Compound	Symmetry	Case	Method	Result
As2TeS2	C2	-	r²SCAN+rVV10	theoretical electronic band gap 0.68 eV
CuLuPbSe2S	Pnma	temperature: 300	r2SCAN	direction-averaged phonon thermal conductivity of the isotopically pure crystal at 300 K from the Boltzmann transport equation with r2SCAN 0.57 W/mK; Γ_4ph/Γ_total of heat-carrying phonons at 300 K (r2SCAN, BTE) 23.0 %; phonon MFP at 50% of cumulative κL at 300 K from the Boltzmann transport equation with r2SCAN 2.4 nm